formula & space group & method & bulk resistivity at room temperature [μΩ·cm] \\
\hline
MgScHf$_2$N & #123 & DFT (PBEsol) & 22.3 \\
NbV2CN2 & Amm2 & r2SCAN meta-GGA & 45.1 \\
Zr$_2$HfC$_2$N & #164 & DFT (PBEsol) & 11.1 \\
ZrPd$_2$Ga & #194 & r2SCAN meta-GGA & 27.9 \\